DFT results

GeO₆Sr₂Ti in P4/mmm by r²SCAN+rVV10 → formation energy -3.04 eV per atom